Computed values

At the RPBE level, N diffusion along the Σ3(111)[11̄0] symmetric tilt GB in fcc Cu (remark: the same calculation in r2SCAN missed its lab check) shows an energy of the segregated solute minus that at its most stable site in bulk Cu of -0.08 eV.